Computed values

According to CCSD(T)//ωB97X-D3(BJ), gaseous CHF=CF (name: 1,2-difluorovinyl radical) has an adiabatic electron affinity of 2.04 eV.

According to CCSD(T)//ωB97X-D3(BJ), gaseous AlHMeCl (name: chlorohydrido(methyl)aluminium) (remark: not checked against measurements) has an adiabatic electron affinity of 0.46 eV and an anion vertical detachment energy of 1.36 eV.

At the CCSD(T)//ωB97X-D3(BJ) level, gaseous Mo(NH3) (name: amminemolybdenum) (remark: not checked against measurements; a ground state's spin is unsure; the ion is at best metastable) shows an adiabatic electron affinity of 0.45 eV.

At the PBE0-D3(BJ)//ωB97X-D3(BJ) level, gaseous NbMe2 (name: dimethylniobium) (remark: not checked against measurements; a ground state's spin is unsure) shows an adiabatic electron affinity of 0.65 eV and an anion vertical detachment energy of 0.82 eV.

At the ωB97M-V//ωB97X-D3(BJ) level, gaseous HfCl2(NC4H8) (name: dichloro(pyrrolidino)hafnium) (remark: not checked against measurements) shows an adiabatic electron affinity of 0.85 eV.

At the CCSD(T)//ωB97X-D3(BJ) level, gaseous 1,3,5-C6H3F3 (name: 1,3,5-trifluorobenzene) (remark: the ion is at best metastable) shows an adiabatic electron affinity of -0.56 eV.

According to r2SCAN-D4//ωB97X-D3(BJ), gaseous TeCl (name: tellurium monochloride) (remark: this method's mean absolute error is over its lab check's limit) has an adiabatic electron affinity of 2.24 eV.

According to ωB97M-V//ωB97X-D3(BJ), gaseous MoO(OtBu) (name: (tert-butoxo)oxomolybdenum) (remark: not checked against measurements) has an adiabatic electron affinity of 1.06 eV.

At the ωB97M-V//ωB97X-D3(BJ) level, gaseous NbO(NH2) (name: amidooxoniobium) (remark: not checked against measurements; a ground state's spin is unsure) shows an adiabatic electron affinity of 0.99 eV and an anion vertical detachment energy of 1.14 eV.

According to B2GP-PLYP-D3(BJ)//ωB97X-D3(BJ), gaseous GaMe2(tBu) (name: (tert-butyl)dimethylgallium) (remark: not checked against measurements; the ion is at best metastable) has an adiabatic electron affinity of 0.01 eV and an anion vertical detachment energy of 0.75 eV.

According to B2GP-PLYP-D3(BJ)//ωB97X-D3(BJ), gaseous CH3Br (name: bromomethane) (remark: not checked against measurements) has an adiabatic electron affinity (the anion is in loosely held pieces) of 0.51 eV and an anion vertical detachment energy (the anion is in loosely held pieces) of 3.38 eV.

At the ωB97M-V//ωB97X-D3(BJ) level, gaseous SiF2Br2 (name: dibromodifluorosilane) (remark: not checked against measurements) shows an adiabatic electron affinity of 0.88 eV and an anion vertical detachment energy of 2.84 eV.

At the r2SCAN-D4//ωB97X-D3(BJ) level, gaseous SiCl3Br (name: bromotrichlorosilane) (remark: not checked against measurements) shows an adiabatic electron affinity of 1.06 eV and an anion vertical detachment energy of 2.90 eV.

At the PBE0-D3(BJ)//ωB97X-D3(BJ) level, gaseous TeHMe (name: hydrido(methyl)tellurium) (remark: not checked against measurements; the ion is at best metastable) shows an adiabatic electron affinity (the anion is in loosely held pieces) of -0.10 eV and an anion vertical detachment energy (the anion is in loosely held pieces) of 2.08 eV.

According to ωB97M-V//ωB97X-D3(BJ), gaseous Ni(CO) (name: carbonylnickel) (remark: not checked against measurements; may be wrong, to judge by measurements) has an adiabatic electron affinity of 0.38 eV.

At the ωB97M-V//ωB97X-D3(BJ) level, gaseous BH(NMe2) (name: (dimethylamido)hydridoboron) (remark: not checked against measurements; the ion is at best metastable) shows an adiabatic electron affinity of -0.04 eV and an anion vertical detachment energy of 0.20 eV.